DFT results

At the the Wannier-Mott model (on r2SCAN's masses and permittivity) level, SrZn$_2$N$_2$ [No. 164] (remark: by the Wannier-Mott model) shows a theoretical binding energy of the exciton that the optical gap counts of 0.02 eV.
According to the Wannier-Mott model (on r2SCAN's masses and permittivity), Na$_2$BaSe$_2$ [No. 164] (remark: by the Wannier-Mott model) has a theoretical binding energy of the exciton that the optical gap counts of 0.16 eV.
According to the Wannier-Mott model (on r2SCAN's masses and permittivity), NbICl3 [Imm2] has a theoretical binding energy of the exciton that the optical gap counts of 0.27 eV.
At the the Wannier-Mott model (on r2SCAN's masses and permittivity) level, Ba$_3$SbI$_3$ [No. 221] (remark: by the Wannier-Mott model) shows a theoretical binding energy of the exciton that the optical gap counts of 0.09 eV.